DFT results

Crystal; Symmetry; System; Functional; Remark; Result
Al2GeO5; Cmcm; -; MACE-MPA-0+D3(BJ) (machine-learned potential); -; volume 10.0 Å³ per atom
ilmenite-type zinc metagermanate; #148; (10-11) surface, t_film = 8.2 Å; DFT (PBEsol); -; electron affinity 5.45 eV
CrIr2; #63; (001) surface, t_film = 4.2 Å; DFT (r2SCAN); -; calculated band gap 0.00 eV
CuF6NiSr; #5; (100) surface, t_film = 8.1 Å; DFT (r2SCAN); -; largest spin moment on one atom 1.749 μB
perovskite lanthanum yttriate; -; (100) surface, t_film = 9.1 Å; DFT (PBEsol); -; ionization potential 5.23 eV
Cd3MgS3Te; #8; neutral Cd vacancy (VCd) (site 5 of 6), 32-atom supercell; DFT-LDA; -; "calculated widest gap near the Fermi level 0.782 eV; calculated gap between filled and empty levels 0.000 eV"
ordered Mg0.2Zn0.8Pt; #123; (101) surface, t_film = 8.5 Å; WC; doubtful: it includes the strain energy of another functional's geometry; surface energy 2.18 J/m²
Ni3O6Tl; #12; (010) surface, t_film = 12.7 Å; DFT (PBEsol); -; work function 5.47 eV
Sc6BiO12; R-3; neutral Sc vacancy, 38-atom cell; hybrid DFT (HSE06); doubtful: the cells may differ in a second way, such as a distortion that only some of them made, so their differences needn't come from the stated change; density of states within about 0.4 eV of the Fermi level 0.242 states/eV per atom
BaGa2Pt; #166; -; hybrid DFT (HSE06); -; "density of states within about 0.2 eV of the Fermi level 0.670 states/eV per atom; mean Fermi velocity 5.144 10⁵ m/s"
FeRhSe2; #115; 2D sheet, 1 layer thick; rVV10; -; work function 4.18 eV
Ag2In2S5Zn; #8; (010) surface, t_film = 6.0 Å; DFT (r2SCAN); -; "mean distance to the nearest neighbour 2.369 Å; distance between the film's outermost nuclei 4.585 Å; shortest distance between two atoms 2.211 Å"